Computed values

DD-PBE0 on HSE06 geometries predicts that Li on the Ga site (Li$_{\mathrm{Ga}}$) in α-gallium(III) nitride (charge +1, spin 3/2, about Cs symmetry, nucleus: Ga with 4 N at 1.92 to 1.95 Å, 1.95 Å from the atom with the most spin, mean of 4 alike) (remark: a lower, rearranged state exists; the ground state is unsure) has a quadrupole coupling eQVzz/h of ⁶⁹Ga of 12.7 MHz and a net spin on the atom (in its Voronoi cell) of -0.005 electrons.